Calculated properties

CuMnS2 (space group Cm), (110) surface / r2SCAN meta-GGA / surface formation energy 0.6 J/m^2
N3Ti4 (space group Cmmm, orthorhombic), (021) face / r2SCAN meta-GGA / surface formation energy 1.7 J/m^2
Si16Ta7W (space group F222, orthorhombic), (117) face / r2SCAN meta-GGA / surface formation energy 2.1 J/m^2
Cu3Sn (space group P63/mmc, hexagonal), (11-20) face / r²SCAN+rVV10 / surface formation energy 1.4 J/m^2
Al3GaP4 (space group P3m1, trigonal), (01-16) face / r2SCAN meta-GGA / surface formation energy 1.1 J/m^2
C5Sc3Ti3 (space group Cm, monoclinic), (10-1) face / DFT (PBEsol) / surface formation energy 1.7 J/m^2
KLaTh2Te4 (space group R-3m), (01-15) surface / r2SCAN meta-GGA / surface formation energy 0.5 J/m^2
AuFe4Pt3 (space group I4/mmm, tetragonal), (101) face / r2SCAN meta-GGA / surface formation energy 1.7 J/m^2